formula	space group	functional	mean electron mass [electron masses]
BaSrZnP2	Cmc21	hybrid DFT (HSE06)	0.34